| compound | case | method | remark | result |
|---|---|---|---|---|
| P at the Σ9 (114)[1-10] symmetric tilt grain boundary in bcc Mo | substituting for Mo, 1.19 solute atoms per nm² | LAK + Landauer transport | the same calculation in r2SCAN missed its lab check on pure metals' clean boundaries; may not be converged | solute-induced increase in specific grain boundary resistance -0.064 fΩ m²; specific resistance (resistance × area) 0.894 fΩ m²; mean electron reflection probability 51.5 %; conductance per area from the Landauer formula 0.5754 ×10¹⁵ S/m² |
| F interstitial at the asymmetric 70° (10 6̄ 4̄ 1)/(8 6̄ 2̄ 9̄) grain boundary in hcp Ru | site ranked 2 of 79 from the most stable by a learned potential, 0.99 solute atoms per nm² | PBEsol + Landauer transport | the same calculation in r2SCAN missed its lab check on pure metals' clean boundaries | solute-induced increase in specific grain boundary resistance 0.142 fΩ m²; specific resistance (resistance × area) 0.905 fΩ m²; ⟨R⟩ for electrons impinging from the (10 6̄ 4̄ 1) grain 56.0 %; ⟨R⟩ for electrons impinging from the (8 6̄ 2̄ 9̄) grain 61.4 %; conductance per area from the Landauer formula 0.6487 ×10¹⁵ S/m² |
| N segregants at the asymmetric 52.2° Σ75 (3 4̄ 0)/(2 1̄1 10) grain boundary in fcc Cu | lowest arrangement found, 8.34 solute atoms per nm² | LAK + Landauer transport | the same calculation in r2SCAN missed its lab check on pure metals' clean boundaries; the solute changed the boundary's structure; a lower structure may exist | solute-induced increase in specific grain boundary resistance 0.905 fΩ m²; specific resistance (resistance × area) 1.11 fΩ m²; mean electron reflection probability 56.3 %; conductance per area from the Landauer formula 0.5091 ×10¹⁵ S/m² |